Calculated properties

crystal, space group, case, theory, remark, result
non-crystalline In-Ga oxide of metal composition In:Ga = 1:5, -, "Ga atom (bonded to 4 O; to 5 O without the defect; 2.26 Å from the defect) at an O vacancy (charge 0; the missing O was bonded to 1 In and 2 Ga; nearest metals Ga at 1.5 Å, In at 1.8 Å, Ga at 2.3 Å, Ga at 3.2 Å and Ga at 3.4 Å)", r²SCAN, not checked against measurements; a learned potential made the glass; with the core hole its sign may differ, initial-state Ga 1s binding-energy shift (relative to its element's mean in the defect-free film) 0.58 eV; initial-state Ga 1s binding-energy shift (relative to the same atom without the defect) 0.43 eV
rutile SnO2, P42/mnm, "Cd substituting for Sn, net spin 1 μB at charge -1 and 0 μB at charge -2", HSE, "such barriers missed their lab check, and real ones can be far lower", classical capture barrier from the configuration-coordinate curves (electron capture at charge -1) 0.28 eV; Marcus capture barrier (electron capture at charge -1) 0.34 eV; Marcus capture barrier (hole capture at charge -2) 0.17 eV
"Be and Ti co-doped wurtzite AlN (4.17% and 4.17% of cation sites, respectively)", -, "stress-free, one quasi-random Al44Be2Ti2N48 cell", GGA-PBEsol, the same calculation in r2SCAN+rVV10 missed its lab check, electromechanical coupling kt² 8.0 %
cubic Mg3CdTe4, P-43m, "Sn substituting for Mg, an ordered alloy, with the pure elements as reservoirs", r2SCAN+rVV10 with HSE06 band edges, not checked against measurements, formation energy with Fermi level in mid gap 2.58 eV; most stable charge with Fermi level in mid gap 0.00 e
C, Fd-3m, "Sr on C's site, charge +1, 3 unpaired electrons, no free-carrier scattering, 1e20 defects/cm³", PBEsol (partly with r2SCAN force constants) + T-matrix and Boltzmann transport, "the same calculation in r2SCAN missed its lab check on dopants that give free carriers; leaves out scattering by the defect's spin or reorientation; from a small supercell, whose images affect the defect strongly", mean phonon-defect scattering rate (4 THz) 240 ns⁻¹; mean phonon-defect scattering rate (6 THz) 210 ns⁻¹; mean phonon-defect scattering rate (8 THz) 47 ns⁻¹; mean phonon-defect scattering rate (12 THz) 74 ns⁻¹; mean phonon-defect scattering rate (16 THz) 150 ns⁻¹; mean phonon-defect scattering rate (24 THz) 150 ns⁻¹
Rh(111)/w-Zn0.67Mg0.33O(0001)/Rh(111) capacitor in short circuit, -, "8 cation planes thick, ordered alloy with zigzag chains of the rarer cation, fcc Rh strained to fit the film, abrupt single-domain model", RPBE on r2SCAN+rVV10 geometries, "not checked against measurements; a band edge is near the Fermi level in r2SCAN+rVV10, so carriers may spill into the film", out-of-plane electric field in the film (negative if it opposes the polarization) 3.1 MV/cm
hexagonal Ti2AlC, P63/mmc, "Pd diffusing by the vacancy mechanism, on Al's site, paired with a vacancy of Al", optB86b-vdW on r2SCAN geometries, not checked against measurements, solute-vacancy binding energy (positive if they attract) 0.15 eV
monoclinic InGaZnO4, P2/m, "complex formed by an O self-interstitial and Al substituting for Zn, with its cations ordered, net spin 1 μB at charge 0 and 0 μB at charge -1", HISS, one charge is never the lowest (negative U); this method missed its lab check, transition level above valence band (0/-1) 2.27 eV; transition level below conduction band (0/-1) 1.78 eV
ferroelectric orthorhombic HfO2, -, "complex formed by a vacancy on the O sublattice and Zr substituting for Hf, charge +1, spin 1/2, on the O site with 3 Hf at a mean 2.10 Å, about C1 symmetry, nucleus: Hf with 6 O at 2.03 to 2.18 Å, 3.88 Å from the atom with the most spin", HSE, the electron may be partly the host's own, net spin on the atom (in its Voronoi cell) 0.181 electrons; net s spin on the atom (in its PAW sphere) 0.003 electrons; net p spin on the atom (in its PAW sphere) 0.005 electrons; net d spin on the atom (in its PAW sphere) 0.069 electrons
Ge•(Si₂Ge) dangling bond near the relaxed Si0.5Ge0.5(001)/SiO2 boundary, -, "0.5 Å into the Si0.5Ge0.5 from interface 2, total charge 0, reaction: Ge-H + H2O → Ge-OH + H2", RPBE, one path at one site in one model; not checked against measurements, forward barrier 2.09 eV
CuCl2(001) surface, -, "reaction Cu(OH)* + Cl* → Cu vacancy + CuCl(OH)(g) at a top Cu atom (originally bonded to 4 Cl), 1.67 nm² cell", RPBE//r2SCAN+rVV10, not checked against measurements; a lower magnetic state may exist; its electronic state is in doubt, desorption energy of the etch product 1.65 eV
"bare, unpassivated (100) TiN", -, "C atom (in C2H5Zn; bonded to 3 H and C) of the adsorbed product of the step ZnEt2 → ZnEt* + Et*, coverage 0.86 per nm²", PBEsol ΔSCF on r2SCAN+rVV10 geometries, "its lab check passed, but had no case like this; the product may have lower forms", "core-level C 1s binding energy (from the Fermi level, calibrated to one measured line) 285.31 eV"
gas-phase dissociative electron attachment e⁻ + GeCl3(OEt) → GeCl3⁻ + OEt, -, -, CCSD(T)//ωB97X-D3(BJ), not checked against measurements; a structure keeps a stray imaginary mode, thermochemical threshold energy at 0 K 0.00 eV
aqueous oxidation of the Si-Si bond of Si(OH)3-SiH2PH2 (a cluster model of phosphorus-doped silicon) by H2O2, -, "3 further explicit waters, etchant at 1 mol/L, multistep oxidation", B3LYP-D4/C-PCM, this method missed its lab check, Gibbs energy rise at 25 °C (between the two points that set ωB97M-V's barrier) 87.7 kJ/mol
amorphous InGaZnO_x (In/Ga/Zn molar ratio 2/3/1), -, "In atom (bonded to 6 O; 3.50 Å from the defect) at an O vacancy with one H 2.0 Å away (charge -1; as H on metal; the missing O was bonded to 1 In and 2 Ga; the metals nearest to the vacant site are In at 1.5 Å, Ga at 2.0 Å, Ga at 2.6 Å, Zn at 3.3 Å and Ga at 3.4 Å)", LAK on r2SCAN geometries, "such values missed their lab check, which had only other elements; a learned potential made the glass; it may ionize in a larger cell; metals trap two of the electrons, and in HSE06 such forms are almost never as stable as charge +1", quadrupole coupling C_Q of ¹¹⁵In -101 MHz
substitutional P on the Nb site in amorphous Ni60Nb40, -, mean over sites, r²SCAN, not checked against measurements; a learned potential made the glass; only 2 sites gave a value; sites were chosen for an easy hop of the host's atom, barrier to hop into a neighbouring Nb vacancy 0.23 eV
amorphous In-Ga oxide (In:Ga = 2:1), -, "O atom (bonded to 3 In; to 4 In without the defect; 2.99 Å from the defect) at interstitial H (charge -1; as a hydroxyl; nearest metals In at 2.6 Å, In at 2.6 Å, In at 2.8 Å, In at 2.9 Å and In at 3.3 Å)", r²SCAN, "not checked against measurements; a learned potential made the glass; metals trap two of the electrons, and in HSE06 such forms are almost never as stable as charge +1; without the cell's charged background, about 0.2 eV higher per unit of positive charge; with the core hole its sign may differ", initial-state O 1s binding-energy shift (relative to its element's mean in the defect-free film) -0.04 eV; initial-state O 1s binding-energy shift (relative to the same atom without the defect) -0.65 eV
IrCp(CO)2 adsorbed on Ir(211) precovered with 5.5 H per nm², -, 1.82 nm² cell, optB88-vdW//rev-vdW-DF2, "the same calculation in rev-vdW-DF2 missed its lab check on clean surfaces; an adsorbate's ring lies on the surface, and has nearly left its metal", adsorption energy (negative if bound) -3.40 eV
alpha-quartz SiO2, -, "complex formed by a K interstitial defect and C substituting for O, charge +1, spin 1, about C1 symmetry, nucleus: Si with 4 O at 1.61 to 1.62 Å, 4.32 Å from the atom with the most spin", DD-PBE0 on HSE06 geometries, -, net spin on the atom (in its Voronoi cell) 0.002 electrons
Si3Ge (P-4m2) with Al on 0.521% of the Si sites (1.9×10²⁰ cm⁻³), -, "ordered alloy, periodic array of neutral dopants, site beside 2 Si and 2 Ge, at the undoped r2SCAN lattice, site symmetry mm2, no spin-orbit coupling", TASK on r2SCAN geometries, "the same calculation in HSE06 missed its lab check; another form is close in energy, and other methods may prefer it", optical effective mass (undoped host with as many holes in rigid bands) 0.286 m_e; unscreened plasma energy (undoped host with as many holes in rigid bands) 0.952 eV
amorphous InGaZnO_x (In/Ga/Zn molar ratio 5/1/6), -, "Zn atom (bonded to 5 O; 2.40 Å from the defect) at an O vacancy (charge +2; the missing O was bonded to 2 In and 2 Zn; nearest metals Zn at 2.1 Å, In at 2.2 Å, In at 2.3 Å, Zn at 2.4 Å and Zn at 3.2 Å)", LAK on r2SCAN geometries, "such values missed their lab check; a learned potential made the glass; the sign means little, as η is near 1", quadrupole coupling C_Q of ⁶⁷Zn -19.3 MHz
Ga dangling bond with two Sb and one O back-bond near the Al2O3/Ga-terminated GaSb(001) interface, -, "0.2 Å into the GaSb from interface 1, the upper cation-terminated (001) face of GaSb against Al2O3, total charge 0, reaction: Ga• + H2O → Ga-OH + H", LC-ωPBE, "one path at one site in one model; the released atom ends up bonded, not free; the reactants have a lower arrangement; not checked against measurements", energy of the initial state relative to the neutral dangling bond alone and H2O in the gas 0.12 eV
"ZrF4* + SiI3* → ZrF3* + SiFI3* on the Si-terminated ZrSi2(021) surface, Miller indices referred to axes c < a < b", -, -, r2SCAN+rVV10//rev-vdW-DF2, the same calculation in rev-vdW-DF2 missed its lab check; further bonds break past the saddle, activation barrier from the separately adsorbed reactants 1.01 eV
gas-phase abstraction from Ga(C2H5)3 by NH2 to form Ga(CH3CH)(C2H5)2 and NH3, -, -, ωB97M-V//ωB97X-D3(BJ), this method missed its lab check on activation energies, "activation enthalpy at 298 K (from separated reactants, doublet path) -13.7 kJ/mol"
gas-phase dissociative ionization e⁻ + Co(acac)(C2H4) → Co(C2H4)⁺ + acac + 2 e⁻, -, acac: acetylacetonato, ωB97M-V//ωB97X-D3(BJ), not checked against measurements, thermochemical threshold energy at 0 K 10.67 eV
Ni on W's site beside an adatom of H in free-standing monolayer 2H-WS2, -, -, rev-vdW-DF2, such values missed their lab check, transition level above valence band (+1/0) 0.23 eV; transition level below conduction band (+1/0) 1.63 eV; transition level relative to the vacuum level (+1/0) -5.70 eV; transition level above valence band (0/-1) 1.22 eV; transition level below conduction band (0/-1) 0.64 eV; transition level relative to the vacuum level (0/-1) -4.71 eV
non-crystalline Ga-Zn oxide of metal composition Ga:Zn = 1:2, -, "Zn atom (bonded to 4 O at 1.93 to 2.13 Å), defect-free, quenched sample 4", HSE06 on r2SCAN geometries, such values missed their lab check; a learned potential made the glass, quadrupole coupling C_Q of ⁶⁷Zn 17.1 MHz
gas-phase ligand exchange Ni(Me-amd)2 + AlH3 → NiH(Me-amd) + AlH2(Me-amd), -, "Me-amd: N,N'-dimethylacetamidinate", transition-state theory with Eckart tunneling on PW6B95-D3(BJ)//ωB97X-D3(BJ), "not checked against measurements; in ωB97M-V at 300 °C it's limited by collisions, so only an upper bound; needs a change of spin, so may be far slower; overstated, as the saddle lies below the reactants; the pair may be trapped as a complex", "log10 of the rate constant in cm³ molecule⁻¹ s⁻¹ (100 °C, triplet path, high-pressure limit) -9.4; log10 of the rate constant in cm³ molecule⁻¹ s⁻¹ (200 °C, triplet path, high-pressure limit) -9.3; log10 of the rate constant in cm³ molecule⁻¹ s⁻¹ (300 °C, triplet path, high-pressure limit) -9.3; log10 of the rate constant in cm³ molecule⁻¹ s⁻¹ (400 °C, triplet path, high-pressure limit) -9.2"
[Sn(C2H4NO2)(OH)5]2− in water, -, "octahedral, singlet, ligand bound by 1 amine N; ligand, in any protonation state: glycinate", ωB97M-V/SMD//B3LYP-D4 with no outer waters, -, HOMO energy -9.714 eV; LUMO energy (may be a diffuse state) 0.629 eV; continuum solvation energy -871.6 kJ/mol; dipole moment (about the center of mass) 13.66 D
non-crystalline In-Ga oxide of metal composition In:Ga = 3:1, -, "In atom (with a share of the trapped electrons; neighbours O at 2.10, 2.13, 2.17 and 2.20 Å; nearest metal Ga at 3.12 Å; 1.85 Å from the defect) at an O vacancy (charge 0; the missing O was bonded to 4 In; nearest metals In at 1.8 Å, In at 2.0 Å, In at 2.4 Å, In at 2.6 Å and In at 3.3 Å)", r2SCAN ΔSCF, not checked against measurements; a learned potential made the glass; it may ionize in a larger cell, core-level In 3d binding-energy shift (relative to its element's mean in the defect-free film) -0.61 eV
cubic HfN, Fm-3m, "freestanding 2.25 nm thick membrane with (100) surface orientation, made, 10 atomic layers, 300 K, current along [011]", PBEsol on rescaled r2SCAN geometries, not checked against measurements, ballistic conductance per width (Fermi level shifted by -0.2 eV) 29.1 G₀/nm; ballistic conductance per width (Fermi level shifted by -0.1 eV) 29.4 G₀/nm; ballistic conductance per width (Fermi level shifted by +0.1 eV) 31.6 G₀/nm; ballistic conductance per width (Fermi level shifted by +0.2 eV) 30.9 G₀/nm
oxidation of the Si–Si bond in the silicon cluster model SiF3-SiH2F by HO2⁻ in aqueous solution, -, "3 further explicit waters, etchant at 1 mol/L, multistep oxidation", ωB97M-V/SMD//B3LYP-D4, this method missed its lab check, "Gibbs energy of the reactant complex relative to the separated reactants (25 °C) 12.2 kJ/mol; Gibbs energy of the first transition state relative to the separated reactants (Si-O forms and 2 H transfers, 25 °C) 13.6 kJ/mol; Gibbs energy of the first intermediate relative to the separated reactants (adduct, 25 °C) -83.1 kJ/mol; Gibbs energy of the second transition state relative to the separated reactants (Si-O forms, Si-O breaks and H transfer, 25 °C) -36.1 kJ/mol; Gibbs energy of the second intermediate relative to the separated reactants (with the bond whole, 25 °C) -71.5 kJ/mol; Gibbs energy of the third transition state relative to the separated reactants (Si-O forms, Si-Si breaks, O-O breaks and H transfer, 25 °C) -42.0 kJ/mol"